Computed values

| formula | space group | system | functional | remark | result |
|---|---|---|---|---|---|
| SiBiTe₃ | - | Pb atom occupying a Bi lattice site in a sheet, 1 in 6 | DFT (r2SCAN) | - | workfunction 5.42 eV |
| ZrPdSn | Pnma | (010) surface, 4.5 Å film | DFT-PBEsol | - | surface energy γ 1.39 J m-2 |
| ordered CaSn₀.₇₅Ge₀.₂₅N₂ | R-3m, no. 166 | neutral interstitial Ca, 32-atom cell, from the pure elements | DFT (r2SCAN) | doubtful | defect formation energy 5.51 eV |
| NiCu₃IrTa | R3m, no. 160 | - | DFT (r2SCAN) | - | V/N 12.4 A^3/atom |
| Pd₆HfSc | P4/mmm, no. 123 | Au atom occupying a Pd lattice site (next to 4 Hf and 8 Pd), 1 in 24 | r2SCAN+rVV10 | doubtful | energy of substitution 0.23 eV |
| InSe₃ | P1, no. 1 | Bi atom occupying a Se lattice site (site 6 of 6), 8.33% Bi | HSE06+D3(BJ) | - | theoretical energy separation between the highest filled and lowest empty states 0.000 eV |
| TaHf₂Ge₆ | C222, no. 21 | neutral Hf vacancy, 36-atom cell, from the pure elements | hybrid DFT (HSE06) | doubtful: it includes the strain energy of another functional's geometry | defect formation energy 3.82 eV |
| Ga₂Mo₂C | P6₃/mmc, no. 194 | - | PET-MAD-S 1.6 (machine-learned potential) | - | Voigt–Reuss–Hill shear modulus 73.17 GPa; E_Hill 190.1 GPa; elastic tensor component C11 229.7 GPa; elastic tensor component C12 96.00 GPa; elastic tensor component C13 112.3 GPa; elastic tensor component C33 348.8 GPa |
| NaCl-type ScP | - | - | DFT-PBEsol | - | electronic DOS in a window of about ±0.4 eV centered on the Fermi energy 0.146 states/eV per atom |
| SrAlSiN3 | P21 | neutral Si vacancy, 48-atom cell | DFT (r2SCAN) | - | average outward displacement of the defect's nearest neighbors 0.266 Å; maximum host-atom displacement Δr_max 0.461 Å |
| IrHf₂Si₂ | C2/m, no. 12 | Zn atom occupying a Si lattice site, 1 in 12 | DFT (r2SCAN) | - | a-axis length 8.800 Å; lattice parameter b 8.867 Å; lattice parameter c 4.153 Å; mean distance between the dopant and its 9 nearest neighbours 2.672 Å; volumetric strain based on volume per atom 0.340 % |
| WCa₂SrN₄ | Pmn2₁, no. 31 | neutral N vacancy (site 1 of 3), 32-atom cell, from the pure elements | DFT-PBEsol | - | defect formation energy 3.61 eV |
| InCdAsS | R3m, no. 160 | (11-20)-oriented surface, 10.6 Å film | DFT-PBEsol | - | surface energy γ 0.46 J m-2 |
| Au2SbF8 | C2/m | - | r2SCAN+D3(BJ) | doubtful: it includes the strain energy of another functional's geometry | formation energy from the elements -1.65 eV/atom |
| RuCoSc₂C₄ | P-4m2, no. 115 | - | DFT (r2SCAN) | - | V/N 10.8 A^3/atom |
| BiSn₄In₁₀ | I4/m, no. 87 | - | DFT-PBEsol | - | electronic DOS in a window of about ±0.4 eV centered on the Fermi energy 0.405 states/eV per atom |
| delta′-Ti₂N | I4₁/amd, no. 141 | (101)-oriented surface, 3.7 Å film | r2SCAN+rVV10 | - | electronic DOS in a window of about ±0.2 eV centered on the Fermi energy 1.252 states/eV per atom |
| Sn₂AuRh | P-3m1, no. 164 | (10-10)-oriented surface, 10.8 Å film | vdW-DF3-opt2 | - | theoretical band gap E_g 0.00 eV |
| Pb₃Pd₂NiLu₃ | P-6, no. 174 | - | DFT (r2SCAN) | - | calculated density 12.34 g/cm³; average nearest-neighbor distance 2.835 Å; average distance from Ni to its 9 nearest neighbors 2.897 Å; average distance from Pd to its 9 nearest neighbors 2.928 Å |
| Rh₅W₃ | Amm2, no. 38 | neutral Rh vacancy (site 3 of 3), 32-atom cell | DFT-PBEsol | - | electronic DOS in a window of about ±0.4 eV centered on the Fermi energy 0.792 states/eV per atom |
| CuZrGe₂ | P4/nmm, no. 129 | Si atom occupying a Ge lattice site (4-fold site), 1 in 16 | GAM | doubtful: it includes the strain energy of another functional's geometry | energy of substitution -0.44 eV |
| ordered Hf₀.₅Zr₀.₅Pt | P4mm, no. 99 | - | r2SCAN+SOC | - | V/N 19.1 A^3/atom |
| PtCo₂Fe | I-4m2, no. 119 | (100)-oriented surface, 3.6 Å film | DFT (r2SCAN) | - | workfunction 4.57 eV |
| Mg2HgZnSe2S2 | C2 | - | hybrid DFT (HSE06) | - | CBM effective mass 0.18 mₑ |
| Ag3Al | C2/c | (001) surface, 9.4 Å film | r2SCAN+D3(BJ) | - | theoretical band gap E_g 0.00 eV |
| Ga₃NiPt₄La₂ | P-4m2, no. 115 | - | hybrid DFT (HSE06) | - | electronic DOS in a window of about ±0.4 eV centered on the Fermi energy 0.432 states/eV per atom |
| SnPb₃Se₄ | P-1, no. 2 | neutral Sn vacancy, 32-atom cell, from the pure elements | r2SCAN+rVV10 | doubtful: it includes the strain energy of another functional's geometry | defect formation energy 1.42 eV |
| double perovskite NbYbBa₂O₆ | - | N atom occupying an O lattice site, 1 in 18 | DFT-PBEsol | 4f levels left out; 4f moments left out | theoretical widest gap in the density of states around E_F 2.111 eV; theoretical energy separation between the highest filled and lowest empty states 0.000 eV |
| ordered PbS₀.₆₂₅Se₀.₃₇₅ | P2/m, no. 10 | neutral S vacancy (site 4 of 4), 32-atom cell | sX-LDA | - | theoretical energy separation between the highest filled and lowest empty states 0.000 eV |
| In2GaP3 | Cm | neutral In vacancy (site 3 of 4), 36-atom cell | DFT-PBEsol | - | theoretical widest gap in the density of states around E_F 0.707 eV; theoretical energy separation between the highest filled and lowest empty states 0.000 eV |
| BaSe₂S | P-42₁m, no. 113 | - | DFT-PBEsol | - | theoretical band gap E_g 0.91 eV |
| ScCu3Ga2 | P63/mmc | - | DFT-PBEsol | - | elastic tensor component C33 183.6 GPa; elastic tensor component C44 51.51 GPa; ν_H 0.304; longitudinal acoustic velocity (polycrystalline average) 5.138 km s⁻¹; v_t (polycrystal) 2.729 km s⁻¹; Debye characteristic temperature from elastic data 375.2 K |